{"compound": "MgPb3S3Se", "space_group": "P1", "system": "neutral Mg vacancy, 32-atom cell, from the pure elements", "method": "HSE06", "remark": "doubtful: it includes the strain energy of another functional's geometry", "defect formation energy [eV]": 4.39}
{"compound": "Sc4HfN5", "space_group": "Immm", "method": "PBEsol", "lowest optical phonon at the zone centre (negative if imaginary) [cm⁻¹]": 135.5}
{"compound": "FeNi4Al", "space_group": "C2/m", "method": "PBEsol", "shortest distance between two atoms [Å]": 2.446}
{"compound": "Cu2SiSe3", "space_group": "Imm2", "system": "antimony on the selenium site (next to 3 Cu and 1 Si), 1 out of 15", "method": "r²SCAN", "density of states within about 0.4 eV of the Fermi level [states/eV per atom]": 0.188}
{"compound": "Hf2GaN", "space_group": "R3m", "method": "PBEsol", "lowest optical phonon at the zone centre (negative if imaginary) [cm⁻¹]": 106.0}
{"compound": "Ag3InAl2Se6", "space_group": "I-4", "system": "zinc on the aluminum site (site 3 of 3), 1 out of 4", "method": "r²SCAN", "lattice constant a [Å]": 6.035, "lattice constant c [Å]": 33.83, "mean distance from the doped site to its 4 nearest neighbours [Å]": 2.444, "change in volume per atom [%]": -0.272}
{"compound": "Y3Ir7B2", "space_group": "C2/m", "system": "neutral yttrium vacancy (20-fold site), 36 atoms per supercell", "method": "r2SCAN+SOC", "density of states within about 0.4 eV of the Fermi level [states/eV per atom]": 0.736}
{"compound": "Nb2W2Mo", "space_group": "Fmm2", "system": "(110) surface, 6.5 Å thick", "method": "HSE06", "remark": "doubtful: it includes the strain energy of another functional's geometry", "surface energy [J/m²]": 3.43}
{"compound": "FePd6Hg", "space_group": "P4/mmm", "method": "r²SCAN", "volume [Å³ per atom]": 15.3}
{"compound": "TaNb2W2Mo", "space_group": "Cmmm", "system": "(100) surface, 9.6 Å film", "method": "PET-OMat-S (machine-learned potential)", "surface energy [J/m²]": 3.06}
{"compound": "Ti2VMo2", "space_group": "R-3m", "system": "tantalum on the titanium site, 1 out of 14", "method": "HSE06", "substitution energy [eV]": -0.01}
{"compound": "ScZnIn2", "system": "film with its surfaces parallel to the (001) planes, ~7 Å slab cut parallel to {0001} of the hexagonal parent structure, with Mg occupying the outermost In sites", "method": "r²SCAN", "density of states within about 0.2 eV of the Fermi level [states/eV per atom]": 0.696}